Computed values

slab model of the monoclinic HfO₂ (-111) surface (P21/c, free-standing, 6 cation layers), bare, doped with 1 Nb for Hf and 1 N for O per 44 Å² cell, dopants in the second cation layer | LDA on r2SCAN+rVV10 geometries (remark: not checked against measurements) | solution energy (taking up monoclinic NbON and giving off monoclinic HfO2): 0.413 eV per Nb | change in vacuum-level discontinuity on dopant incorporation (surface near the dopants minus remote surface): 0.14 eV